Relaxed structures from a DFT study of As on Si's site next to B on C's site in SiC (P63mc)

They can include metastable forms and reference structures, such as a clean host or a free molecule. Learned potentials proposed many of the starting structures, and made any amorphous part.

A periodic cell (AsBC199Si199, charge +1, net moment 1 μB), relaxed in r2SCAN:
400
Lattice="15.3893 0 0 -7.6947 13.3275 0 0 0 20.1545" pbc="T T T"
Si 3.078 0 0
Si 6.157 0 0
Si 9.234 0.001 0.001
Si 12.31 0 0.001
Si 15.388 0 0
Si -1.541 2.666 0.001
Si 1.538 2.666 0
Si 4.617 2.666 0
Si 7.696 2.667 0.002
Si 10.772 2.666 0.001
Si -3.078 5.331 0
Si -0.001 5.332 0
Si 3.078 5.332 0
Si 6.156 5.332 0
Si 9.234 5.331 0
Si -4.617 7.996 0.001
Si -1.539 7.996 0
Si 1.539 7.997 0
Si 4.616 7.997 0
Si 7.694 7.996 0
Si -6.157 10.662 0
Si -3.078 10.662 0
Si 0.001 10.662 0
Si 3.077 10.662 0
Si 6.154 10.662 0
C -0.001 0 1.888
C 3.077 0 1.888
C 6.156 0 1.888
C 9.234 0 1.889
C 12.31 0 1.889
C -1.54 2.666 1.889
C 1.538 2.666 1.888
C 4.617 2.666 1.888
C 7.695 2.666 1.889
C 10.772 2.666 1.889
C -3.078 5.331 1.889
C -0.001 5.332 1.888
C 3.078 5.332 1.888
C 6.156 5.332 1.888
C 9.234 5.331 1.889
C -4.617 7.996 1.889
C -1.539 7.996 1.888
C 1.539 7.996 1.888
C 4.616 7.996 1.889
C 7.694 7.996 1.889
C -6.157 10.661 1.888
C -3.078 10.662 1.888
C 0.001 10.662 1.888
C 3.077 10.662 1.889
C 6.154 10.661 1.888
Si -0.001 1.778 2.516
Si 3.078 1.778 2.515
Si 6.157 1.778 2.516
Si 9.234 1.777 2.518
Si 12.311 1.777 2.518
Si -1.54 4.443 2.518
Si 1.539 4.444 2.516
Si 4.617 4.444 2.516
Si 7.695 4.443 2.518
Si 10.772 4.443 2.518
Si -3.078 7.108 2.518
Si 0 7.108 2.518
Si 3.078 7.109 2.518
Si 6.155 7.108 2.518
Si 9.233 7.108 2.518
Si -4.617 9.773 2.516
Si -1.538 9.773 2.516
Si 1.539 9.773 2.518
Si 4.616 9.773 2.518
Si 7.693 9.773 2.516
Si -6.157 12.439 2.515
Si -3.077 12.439 2.515
Si 0.001 12.438 2.516
Si 3.078 12.439 2.518
Si 6.154 12.438 2.516
C -0.001 1.777 4.412
C 3.078 1.778 4.411
C 6.156 1.778 4.412
C 9.234 1.777 4.414
C 12.311 1.777 4.414
C -1.539 4.443 4.414
C 1.539 4.445 4.411
C 4.617 4.445 4.411
C 7.695 4.443 4.414
C 10.772 4.443 4.414
C -3.078 7.108 4.414
C 0 7.108 4.414
C 3.077 7.108 4.414
C 6.155 7.108 4.414
C 9.233 7.108 4.414
C -4.617 9.773 4.412
C -1.537 9.772 4.411
C 1.539 9.773 4.414
C 4.616 9.773 4.414
C 7.692 9.772 4.411
C -6.157 12.439 4.411
C -3.077 12.439 4.411
C 0.002 12.438 4.411
C 3.077 12.438 4.414
C 6.153 12.438 4.411
Si 3.077 0 5.025
Si 6.16 -0.001 5.027
Si 9.235 0 5.034
Si 12.31 0 5.034
Si -1.541 2.666 5.034
Si 1.537 2.669 5.027
Si 4.618 2.669 5.027
Si 7.696 2.666 5.034
Si 10.772 2.666 5.035
Si -3.079 5.331 5.035
Si -0.001 5.332 5.034
Si 3.078 5.332 5.034
Si 6.156 5.332 5.034
Si 9.234 5.331 5.035
Si -4.617 7.996 5.033
Si -1.539 7.996 5.034
Si 1.539 7.997 5.036
Si 4.616 7.997 5.036
Si 7.693 7.996 5.034
Si -3.075 10.659 5.026
Si 0.001 10.661 5.034
Si 3.077 10.662 5.036
Si 6.154 10.661 5.034
Si 9.23 10.659 5.026
Si 7.69 13.326 5.026
C 3.078 0 6.924
C 9.235 0 6.925
C 12.31 0 6.925
C -1.54 2.666 6.925
C 1.537 2.671 6.917
C 4.618 2.671 6.917
C 7.696 2.667 6.925
C 10.772 2.666 6.926
C -3.078 5.332 6.926
C 0 5.332 6.925
C 3.078 5.331 6.925
C 6.156 5.332 6.925
C 9.234 5.332 6.926
C -4.617 7.997 6.925
C -1.538 7.997 6.925
C 1.539 7.997 6.926
C 4.616 7.997 6.926
C 7.693 7.996 6.925
C -3.073 10.659 6.916
C 0.001 10.662 6.926
C 3.077 10.662 6.926
C 6.154 10.662 6.926
C 9.228 10.659 6.916
C -1.533 13.326 6.916
C 7.688 13.326 6.916
Si 1.526 0.894 7.518
Si 4.629 0.895 7.518
Si 3.078 3.556 7.549
Si -4.618 11.537 7.517
Si 7.691 11.55 7.55
Si -1.537 11.55 7.55
Si 7.699 0.89 7.551
Si 10.772 0.89 7.554
Si 13.845 0.89 7.551
Si -0.003 3.557 7.55
Si 6.159 3.557 7.551
Si 9.235 3.555 7.555
Si 12.31 3.555 7.555
Si -1.54 6.22 7.554
Si 1.539 6.22 7.555
Si 4.617 6.22 7.555
Si 7.695 6.22 7.554
Si 10.772 6.219 7.555
Si -3.077 8.882 7.55
Si 0.001 8.885 7.555
Si 3.078 8.885 7.556
Si 6.154 8.885 7.555
Si 9.232 8.882 7.55
Si 1.54 11.551 7.555
Si 4.615 11.551 7.555
C 1.499 0.909 9.415
C 4.655 0.91 9.415
C 7.7 0.892 9.449
C 13.845 0.892 9.449
C -0.003 3.556 9.449
C 6.16 3.557 9.449
C -3.078 8.883 9.449
C 9.233 8.882 9.449
C -4.618 11.506 9.414
C 10.772 0.891 9.45
C 3.078 3.554 9.45
C 9.235 3.557 9.452
C 12.311 3.556 9.452
C -1.539 6.22 9.451
C 1.539 6.22 9.452
C 4.617 6.22 9.452
C 7.696 6.22 9.451
C 10.773 6.221 9.452
C 0.001 8.886 9.452
C 3.078 8.885 9.453
C 6.155 8.885 9.452
C -1.538 11.552 9.451
C 1.54 11.552 9.452
C 4.615 11.552 9.452
C 7.692 11.551 9.451
As 3.078 0.001 10.069
Si 9.239 0.001 10.076
Si 12.305 0.001 10.076
Si 1.534 2.688 10.078
Si 4.623 2.689 10.079
Si 7.699 2.669 10.076
Si 10.773 2.668 10.076
Si 13.847 2.668 10.077
Si -3.078 5.333 10.076
Si -0.001 5.335 10.074
Si 3.078 5.336 10.075
Si 6.157 5.336 10.074
Si 9.234 5.333 10.076
Si -4.617 7.996 10.078
Si -1.535 7.995 10.074
Si 1.54 7.997 10.075
Si 4.615 7.997 10.076
Si 7.691 7.994 10.075
Si -3.059 10.649 10.081
Si 9.213 10.647 10.083
Si 0.006 10.661 10.077
Si 3.077 10.662 10.076
Si 6.149 10.66 10.078
Si -1.512 13.322 10.082
Si 7.667 13.321 10.083
C 6.194 0.001 11.968
C 9.244 0.002 11.965
C 12.3 0.001 11.965
C 1.527 2.676 11.965
C 4.632 2.682 11.966
C 7.7 2.669 11.966
C 10.773 2.669 11.965
C 13.847 2.668 11.966
C -3.079 5.333 11.965
C -0.004 5.333 11.964
C 3.078 5.331 11.966
C 6.161 5.335 11.964
C 9.235 5.334 11.965
C -4.617 7.999 11.966
C -1.537 7.992 11.964
C 1.539 7.995 11.966
C 4.615 7.995 11.966
C 7.691 7.989 11.964
C -3.067 10.645 11.966
C 9.216 10.638 11.966
C 0.005 10.661 11.967
C 3.077 10.661 11.966
C 6.148 10.659 11.967
B -4.623 13.309 12
C 7.653 13.325 11.968
Si -0.009 1.776 12.603
Si 3.086 1.843 12.639
Si 6.168 1.781 12.603
Si 9.239 1.779 12.598
Si 12.308 1.777 12.598
Si -1.543 4.444 12.599
Si 7.699 4.446 12.599
Si 10.773 4.444 12.598
Si 1.536 4.457 12.604
Si 4.624 4.459 12.603
Si -3.079 7.109 12.599
Si 0.003 7.11 12.601
Si 3.078 7.111 12.599
Si 6.153 7.11 12.6
Si 9.233 7.109 12.599
Si -4.619 9.777 12.603
Si -1.526 9.767 12.603
Si 1.543 9.773 12.599
Si 4.612 9.772 12.599
Si 7.68 9.763 12.602
Si -6.219 12.421 12.631
Si -3.011 12.428 12.634
Si 0.024 12.44 12.601
Si 3.078 12.439 12.599
Si 6.131 12.438 12.601
C -0.001 1.775 14.497
C 3.079 1.794 14.517
C 6.158 1.776 14.497
C 9.235 1.777 14.493
C 12.31 1.776 14.493
C -1.54 4.442 14.493
C 1.537 4.444 14.494
C 4.619 4.445 14.494
C 7.696 4.443 14.493
C 10.772 4.443 14.492
C -3.079 7.109 14.493
C 0 7.107 14.493
C 3.077 7.107 14.492
C 6.155 7.107 14.493
C 9.233 7.109 14.493
C -4.618 9.777 14.496
C -1.536 9.771 14.494
C 1.539 9.772 14.493
C 4.614 9.771 14.493
C 7.69 9.77 14.495
C -6.176 12.431 14.521
C -3.059 12.433 14.52
C 0.006 12.439 14.495
C 3.077 12.438 14.494
C 6.149 12.438 14.495
Si 6.165 -0.001 15.132
Si 9.237 0.001 15.121
Si 12.308 0 15.12
Si 1.53 2.667 15.13
Si 4.625 2.668 15.131
Si 7.698 2.666 15.12
Si 10.773 2.666 15.118
Si 13.847 2.665 15.119
Si -0.005 5.33 15.12
Si 3.078 5.33 15.121
Si 6.159 5.331 15.121
Si 9.235 5.331 15.118
Si 12.31 5.331 15.118
Si -4.618 7.997 15.119
Si -1.541 7.994 15.12
Si 1.538 7.995 15.119
Si 4.616 7.995 15.119
Si 7.694 7.994 15.12
Si -3.076 10.656 15.129
Si 0.002 10.661 15.12
Si 3.077 10.661 15.119
Si 6.152 10.66 15.12
Si 9.227 10.656 15.129
Si -4.62 13.32 15.117
Si 7.684 13.324 15.131
C 3.078 0 17.005
C 6.161 0.002 17.015
C 9.234 0.001 17.008
C 12.31 0.001 17.007
C 15.384 0.001 17.014
C -1.541 2.666 17.007
C 1.536 2.667 17.012
C 4.62 2.667 17.013
C 7.696 2.666 17.007
C 10.772 2.666 17.006
C -3.078 5.332 17.005
C -0.001 5.331 17.006
C 3.078 5.33 17.006
C 6.156 5.331 17.007
C 9.234 5.332 17.005
C -4.617 7.997 17.006
C -1.539 7.996 17.006
C 1.539 7.996 17.006
C 4.616 7.996 17.006
C 7.694 7.996 17.007
C -3.077 10.659 17.012
C 0 10.662 17.007
C 3.077 10.662 17.006
C 6.154 10.661 17.007
C 9.232 10.659 17.013
Si 1.536 0.887 17.64
Si 4.618 0.887 17.64
Si 7.698 0.89 17.642
Si 10.772 0.889 17.638
Si 13.846 0.889 17.642
Si -0.004 3.554 17.641
Si 3.078 3.554 17.64
Si 6.159 3.555 17.641
Si 9.235 3.555 17.638
Si 12.31 3.555 17.638
Si -1.54 6.219 17.638
Si 1.538 6.219 17.638
Si 4.617 6.219 17.638
Si 7.695 6.219 17.638
Si 10.772 6.219 17.637
Si -3.079 8.882 17.641
Si 0 8.884 17.638
Si 3.077 8.885 17.637
Si 6.155 8.884 17.638
Si 9.233 8.882 17.641
Si -4.618 11.548 17.64
Si -1.537 11.55 17.64
Si 7.692 11.549 17.641
Si 1.539 11.551 17.638
Si 4.615 11.551 17.638
C 1.538 0.888 19.533
C 4.617 0.888 19.533
C 7.696 0.89 19.534
C 10.772 0.889 19.532
C 13.848 0.89 19.534
C -0.002 3.554 19.533
C 3.078 3.554 19.533
C 6.157 3.554 19.534
C 9.234 3.555 19.532
C 12.311 3.555 19.532
C -1.539 6.219 19.531
C 1.538 6.219 19.531
C 4.617 6.219 19.531
C 7.695 6.219 19.532
C 10.772 6.219 19.531
C -3.078 8.884 19.533
C 0 8.885 19.531
C 3.077 8.885 19.531
C 6.155 8.885 19.531
C 9.233 8.884 19.533
C -4.617 11.55 19.533
C -1.538 11.55 19.533
C 1.539 11.551 19.532
C 4.616 11.551 19.532
C 7.693 11.55 19.533

A periodic cell (AsBC199Si199), relaxed in r2SCAN:
400
Lattice="15.3893 0 0 -7.6947 13.3275 0 0 0 20.1545" pbc="T T T"
Si 9.234 0.001 -0.001
Si 12.312 0.002 0
Si 1.54 2.666 -0.001
Si 7.695 2.666 -0.002
Si 10.773 2.665 -0.001
Si 13.849 2.664 0
Si -3.079 5.331 -0.001
Si 0 5.33 0
Si 3.078 5.333 -0.001
Si 9.233 5.33 -0.002
Si -1.538 7.996 -0.001
Si 1.539 7.997 0
Si 4.616 7.995 -0.001
Si 0.001 10.662 -0.001
Si 3.079 10.663 0
Si 6.156 10.661 -0.001
C 3.136 0.016 1.876
C 6.165 0.002 1.888
C 9.225 0.001 1.889
C 12.28 0 1.89
B 15.359 0.018 1.878
C -1.555 2.693 1.89
C 1.553 2.696 1.891
C 4.622 2.668 1.888
C 7.695 2.667 1.889
C 10.77 2.667 1.89
C -3.083 5.338 1.889
C -0.001 5.336 1.89
C 3.082 5.339 1.889
C 6.157 5.331 1.888
C 9.233 5.33 1.889
C -1.54 7.997 1.89
C 1.538 7.997 1.89
C 4.612 7.989 1.889
C 7.695 7.991 1.888
C 10.776 7.987 1.888
C 6.137 10.635 1.892
C 9.249 10.604 1.876
C -3.075 10.661 1.89
C -0.001 10.662 1.89
C 3.073 10.661 1.89
Si -0.004 1.827 2.535
Si 3.08 1.803 2.524
Si 6.159 1.779 2.52
Si 9.234 1.777 2.519
Si 12.312 1.777 2.52
Si 4.617 4.447 2.519
Si 7.695 4.442 2.519
Si 10.772 4.442 2.519
Si -1.547 4.452 2.519
Si 1.545 4.456 2.52
Si -3.077 7.105 2.52
Si 0 7.109 2.52
Si 3.077 7.109 2.52
Si 6.152 7.105 2.519
Si 9.233 7.104 2.52
Si -4.597 9.749 2.524
Si -1.535 9.771 2.52
Si 1.538 9.773 2.52
Si 4.608 9.761 2.52
Si 7.673 9.759 2.524
As -6.152 12.437 2.518
Si -3.046 12.434 2.524
Si 0.004 12.44 2.52
Si 3.065 12.441 2.519
Si 6.11 12.417 2.535
C -0.001 1.8 4.442
C 3.075 1.778 4.419
C 6.155 1.778 4.416
C 9.233 1.777 4.416
C 12.312 1.777 4.419
C -1.542 4.448 4.417
C 1.54 4.448 4.418
C 4.616 4.444 4.416
C 7.694 4.443 4.415
C 10.772 4.443 4.416
C -3.078 7.109 4.416
C -0.001 7.11 4.416
C 3.077 7.109 4.417
C 6.154 7.108 4.416
C 9.233 7.108 4.416
C -4.615 9.771 4.417
C -1.539 9.774 4.416
C 1.537 9.773 4.416
C 4.613 9.77 4.418
C 7.692 9.775 4.419
C -3.074 12.439 4.417
C -0.001 12.439 4.416
C 3.072 12.439 4.417
C 6.135 12.428 4.442
C -6.142 12.431 4.473
Si 6.16 0.002 5.042
Si 9.232 0.001 5.04
Si 12.303 -0.001 5.047
Si 15.365 0.014 5.04
Si -1.542 2.673 5.047
Si 1.536 2.674 5.05
Si 4.618 2.668 5.04
Si 7.696 2.666 5.039
Si 10.773 2.665 5.039
Si -3.079 5.332 5.04
Si -0.001 5.333 5.039
Si 3.077 5.333 5.041
Si 6.155 5.331 5.039
Si 9.233 5.33 5.039
Si -1.539 7.996 5.04
Si 1.538 7.997 5.039
Si 4.614 7.996 5.041
Si 7.693 7.994 5.04
Si 10.773 7.991 5.042
Si -3.075 10.66 5.043
Si 0 10.662 5.04
Si 3.076 10.662 5.039
Si 6.146 10.661 5.05
Si 3.098 0.01 5.058
Si 9.235 10.64 5.058
C -0.001 0.001 6.93
C 3.08 0.002 6.937
C 6.155 0.001 6.93
C 9.232 0.001 6.93
C 12.306 0.002 6.936
C 1.542 2.669 6.936
C 4.617 2.667 6.93
C 7.694 2.666 6.929
C 10.771 2.667 6.93
C 13.846 2.669 6.936
C -3.08 5.332 6.93
C -0.001 5.332 6.929
C 3.078 5.332 6.93
C 6.155 5.331 6.928
C 9.233 5.331 6.929
C -4.618 7.996 6.93
C -1.54 7.997 6.929
C 1.538 7.997 6.929
C 4.616 7.996 6.93
C 7.694 7.996 6.93
C -3.078 10.662 6.93
C -0.001 10.663 6.929
C 3.077 10.662 6.929
C 6.154 10.658 6.937
C 9.233 10.659 6.937
Si 1.537 0.892 7.562
Si 4.62 0.892 7.565
Si 7.695 0.89 7.56
Si 10.77 0.89 7.563
Si 13.847 0.891 7.562
Si -0.002 3.556 7.562
Si 3.079 3.556 7.563
Si 6.156 3.555 7.559
Si 9.233 3.554 7.559
Si 12.309 3.555 7.563
Si -1.54 6.22 7.559
Si 1.538 6.22 7.559
Si 4.616 6.22 7.56
Si 7.694 6.219 7.559
Si 10.772 6.219 7.56
Si -3.078 8.884 7.56
Si 0 8.885 7.559
Si 3.077 8.885 7.559
Si 6.154 8.883 7.563
Si 9.232 8.881 7.565
Si -4.616 11.55 7.564
Si -1.538 11.551 7.56
Si 1.538 11.551 7.559
Si 4.615 11.551 7.562
Si 7.691 11.551 7.562
C 1.538 0.889 9.456
C 4.617 0.89 9.457
C 7.694 0.889 9.455
C 10.77 0.89 9.457
C 13.849 0.889 9.456
C -0.001 3.555 9.456
C 3.079 3.555 9.457
C 6.156 3.555 9.455
C 9.232 3.555 9.455
C 12.309 3.555 9.457
C -1.54 6.22 9.455
C 1.539 6.22 9.455
C 4.617 6.22 9.455
C 7.694 6.219 9.455
C 10.771 6.22 9.455
C -3.079 8.885 9.455
C -0.001 8.885 9.454
C 3.077 8.885 9.455
C 6.155 8.884 9.457
C 9.233 8.884 9.457
C -4.617 11.551 9.456
C -1.539 11.551 9.455
C 1.538 11.551 9.455
C 4.615 11.551 9.456
C 7.694 11.551 9.456
Si -0.001 0.001 10.078
Si 3.077 0.001 10.078
Si 6.156 0.001 10.079
Si 9.233 0.001 10.078
Si 12.31 0.001 10.078
Si -1.54 2.667 10.078
Si 1.539 2.667 10.078
Si 4.617 2.667 10.079
Si 7.694 2.666 10.078
Si 10.771 2.667 10.079
Si -3.079 5.332 10.078
Si -0.001 5.332 10.078
Si 3.078 5.332 10.078
Si 6.155 5.331 10.078
Si 9.233 5.331 10.078
Si -4.617 7.996 10.079
Si -1.539 7.997 10.078
Si 1.538 7.997 10.078
Si 4.616 7.996 10.078
Si 7.693 7.995 10.079
Si -6.157 10.662 10.078
Si -3.078 10.662 10.078
Si 0 10.662 10.078
Si 3.077 10.662 10.078
Si 6.154 10.662 10.078
C -0.001 0 11.966
C 3.078 0 11.966
C 6.156 0 11.967
C 9.232 0 11.967
C 12.31 0 11.966
C -1.54 2.666 11.966
C 1.539 2.666 11.966
C 4.617 2.666 11.967
C 7.694 2.666 11.967
C 10.771 2.666 11.967
C -3.079 5.332 11.967
C -0.001 5.332 11.966
C 3.078 5.332 11.967
C 6.155 5.331 11.967
C 9.233 5.331 11.967
C -4.617 7.996 11.967
C -1.539 7.997 11.966
C 1.538 7.997 11.967
C 4.616 7.996 11.967
C 7.694 7.996 11.967
C -6.156 10.662 11.966
C -3.078 10.662 11.966
C -0.001 10.662 11.966
C 3.077 10.662 11.966
C 6.155 10.662 11.966
Si -0.001 1.778 12.595
Si 3.078 1.778 12.596
Si 6.156 1.777 12.597
Si 9.233 1.777 12.597
Si 12.31 1.778 12.596
Si -1.539 4.444 12.596
Si 1.538 4.444 12.596
Si 4.616 4.443 12.597
Si 7.694 4.443 12.597
Si 10.772 4.443 12.597
Si -3.078 7.108 12.597
Si 0 7.109 12.597
Si 3.077 7.109 12.597
Si 6.155 7.108 12.597
Si 9.233 7.108 12.597
Si -4.617 9.773 12.595
Si -1.539 9.774 12.597
Si 1.538 9.774 12.597
Si 4.615 9.773 12.596
Si 7.694 9.773 12.596
Si -6.156 12.439 12.595
Si -3.077 12.439 12.595
Si 0 12.439 12.597
Si 3.077 12.439 12.596
Si 6.155 12.439 12.595
C 0 1.778 14.489
C 3.078 1.778 14.49
C 6.156 1.777 14.492
C 9.233 1.777 14.492
C 12.311 1.778 14.491
C -1.539 4.445 14.49
C 1.538 4.445 14.49
C 4.616 4.443 14.492
C 7.694 4.443 14.492
C 10.772 4.443 14.492
C -3.078 7.108 14.492
C 0 7.109 14.492
C 3.077 7.109 14.492
C 6.155 7.108 14.492
C 9.233 7.108 14.492
C -4.616 9.773 14.489
C -1.539 9.773 14.492
C 1.538 9.774 14.492
C 4.615 9.773 14.49
C 7.694 9.773 14.49
C -6.156 12.439 14.489
C -3.077 12.438 14.489
C 0 12.439 14.492
C 3.076 12.438 14.49
C 6.155 12.439 14.489
Si -0.001 0.001 15.111
Si 3.079 -0.001 15.109
Si 6.156 0 15.114
Si 9.233 0 15.115
Si 12.309 -0.001 15.111
Si -1.539 2.668 15.111
Si 1.538 2.668 15.111
Si 4.616 2.666 15.114
Si 7.695 2.666 15.115
Si 10.772 2.666 15.115
Si -3.078 5.331 15.115
Si -0.001 5.332 15.115
Si 3.077 5.332 15.115
Si 6.155 5.331 15.115
Si 9.233 5.331 15.115
Si -4.616 7.996 15.114
Si -1.539 7.997 15.115
Si 1.538 7.997 15.116
Si 4.616 7.997 15.115
Si 7.694 7.997 15.114
Si -6.155 10.661 15.109
Si -3.077 10.662 15.113
Si 0 10.662 15.115
Si 3.077 10.662 15.115
Si 6.153 10.662 15.111
C -0.001 0 16.997
C 3.082 -0.001 16.996
C 6.157 0 17.003
C 9.233 0 17.004
C -1.54 2.67 16.997
C 1.539 2.67 16.996
C 4.617 2.667 17.003
C 7.695 2.666 17.004
C 10.772 2.666 17.003
C -3.078 5.332 17.004
C 0 5.332 17.004
C 3.077 5.332 17.004
C 6.155 5.331 17.004
C 9.233 5.331 17.004
C -4.616 7.996 17.003
C -1.539 7.997 17.005
C 1.538 7.997 17.005
C 4.616 7.996 17.004
C 7.694 7.996 17.003
C -6.153 10.659 16.996
C -3.077 10.662 17.003
C 0 10.662 17.005
C 3.077 10.662 17.004
C 6.152 10.66 16.996
C 4.613 13.326 16.997
Si 1.544 0.893 17.619
Si 4.619 0.89 17.629
Si 7.695 0.889 17.634
Si 10.772 0.888 17.634
Si 13.843 0.893 17.623
Si -0.001 3.554 17.633
Si 3.077 3.555 17.633
Si 6.156 3.555 17.634
Si 9.234 3.554 17.635
Si 12.311 3.554 17.634
Si -1.539 6.219 17.635
Si 1.538 6.22 17.635
Si 4.616 6.22 17.634
Si 7.694 6.219 17.634
Si 10.773 6.219 17.634
Si -3.078 8.885 17.634
Si 0 8.885 17.635
Si 3.077 8.886 17.635
Si 6.154 8.885 17.633
Si 9.234 8.883 17.629
Si 7.693 11.544 17.619
Si -4.617 11.551 17.626
Si -1.539 11.551 17.634
Si 1.539 11.551 17.635
Si 4.617 11.551 17.633
C 1.552 0.897 19.501
C 4.623 0.891 19.527
C 7.695 0.889 19.529
C 10.77 0.889 19.529
C 13.836 0.897 19.504
C 0 3.554 19.53
C 3.079 3.557 19.529
C 6.156 3.555 19.53
C 9.233 3.554 19.53
C 12.31 3.556 19.529
C -1.539 6.22 19.531
C 1.539 6.22 19.531
C 4.617 6.22 19.529
C 7.695 6.219 19.53
C 10.772 6.219 19.529
C -3.078 8.885 19.531
C 0 8.885 19.531
C 3.077 8.885 19.531
C 6.154 8.883 19.529
C 9.235 8.879 19.527
C 7.693 11.535 19.501
C -4.617 11.551 19.527
C -1.539 11.551 19.531
C 1.538 11.551 19.531
C 4.617 11.551 19.53
Si 3.079 0.007 20.125
Si 15.385 0.002 20.104
Si 9.228 10.657 20.125
Si 6.16 0.001 20.151
Si 4.617 2.669 20.151
Si 6.155 5.331 20.152
Si -4.615 7.993 20.151
Si 7.692 7.995 20.151
Si -3.077 10.662 20.151
